DFT results

r²SCAN + Landauer transport run on fcc Cu Σ11 (113)[1-10] symmetric tilt GB with Ru at the boundary, substituted for Cu, areal solute concentration 3.14 atoms/nm² (remark: this method missed its lab check on pure metals' clean boundaries; the solute hardly binds there; the solute's site lies off the boundary plane; may not be converged) finished: specific resistance added to the clean boundary's = 0.519 fΩ m², specific resistance = 0.584 fΩ m², mean electron reflection probability = 39.8 %, Landauer conductance per area = 0.6818 ×10¹⁵ S/m²